Q: What does r²SCAN+rVV10 give for Ba2 Cu1 Pd1 (space group R3m)?
A: The Cu NQCC (absolute value) is 35.7 MHz and the frequency of the uppermost Cu NQR line is 17.8 MHz.

Q: What does r²SCAN give for Mg3 Rh2 Zn4 (space group C2/m)?
A: The imaginary part of the dielectric constant due to interband transitions at 3 eV is 16 and the imaginary part of the dielectric constant due to interband transitions at 5 eV is 7.2.

Q: What does r²SCAN shifted to the HSE06 gap give for Mo1 O6 Pa1 Rb2 (space group I4/mmm)?
A: The n(0) is 2.23, the electronic dielectric constant is 4.97, the refractive index at a wavelength of 589 nm is 2.42, the long-wavelength Δn is 0.045, the optical birefringence at 589 nm is 0.190 and the direct absorption edge (α = 1 μm⁻¹) is 2.05 eV.

Task: estimate the r²SCAN result for Ga5 Pd2 Sc4 (space group P2/m).
Answer: average QTAIM charge of Sc 1.52 e, average QTAIM charge of Pd -1.31 e and average QTAIM charge of Ga -0.69 e

Q: What does r²SCAN give for Hf1 Pd4 Sc1 Si2 (space group Amm2)?
A: The mean Sc Bader volume is 10.7 Å^3, the mean Hf Bader volume is 13.8 Å^3, the mean Pd Bader volume is 19.0 Å^3 and the mean Si Bader volume is 13.1 Å^3.

Task: estimate the r²SCAN result for C4 Ca2 Co5 (space group Fmmm).
Answer: lightness (L*) 75, CIELAB red-green coordinate a* -1, yellowness (b*) 1 and CIELAB chroma C* 1

Task: estimate the r²SCAN result for KCoNpN3 (space group P-1).
Answer: electron effective mass m* 1.20 m0

Task: estimate the HSE result for B1 La3 O3 S3 (space group P1̄).
Answer: calculated E_g^dir 2.52 eV and calculated band gap in the presence of spin-orbit coupling 2.49 eV

Task: estimate the r²SCAN result for Cr1 Ir1 P2 Sr1 (space group I4̄m2).
Answer: Cr NQCC (absolute value) 7.68 MHz, frequency of the uppermost Cr NQR line 3.84 MHz, V_zz at the P nucleus 3.26 ×10²¹ V/m² and (V_xx − V_yy)/V_zz at the P site 0.63

Q: What does r²SCAN give for Cu2InAl3 (space group P-4m2)?
A: The E_form is -0.13 eV atom⁻¹.

Q: What does r²SCAN give for As1 Se1 Zr1 (space group P4/nmm)?
A: The mean Zr Bader volume is 13.8 Å^3, the mean As Bader volume is 20.0 Å^3 and the mean Se Bader volume is 25.8 Å^3.

Task: estimate the r²SCAN result for C1 Mg1 Sc2 (space group R3̄m) (remark: metallic, and in good metals electrons carry most of the heat).
Answer: κ_el at 300 K from the Wiedemann–Franz relation 30 W/m·K, Pugh's ratio B/G 1.54, longitudinal sound velocity 6.82 km s⁻¹, S-wave velocity V_S 4.02 km s⁻¹, Debye-averaged speed of sound 4.46 km s⁻¹, Debye temperature 495 K and amorphous limit of the lattice thermal conductivity 1.2 W/m·K

Q: What does r²SCAN give for In4 Sc5 (space group P6₃/mcm)?
A: The Curie temp. is 44 K, the mean-field transition temperature T_MF is 61 K, the T_CW is 61 K and the spin-wave bandwidth is 103 meV.

Q: What does r²SCAN give for Ag5 Pt2 (space group C2/m)?
A: The C46 is -6.8 GPa.

Q: What does r²SCAN+rVV10 give for Mo3 S2 Se4 (space group P3m1)?
A: The calculated a_V (lowest direct gap) is -1.28 eV and the bulk modulus of elasticity is 35.0 GPa.

Q: What does r²SCAN+U give for Co2 O6 Pa1 (space group P3̄1m)?
A: The ΔE_hull is 107 meV per atom, the theoretical density is 7.67 g/cm^3 and the energy of formation including the spin-orbit interaction is -2.124 eV atom⁻¹.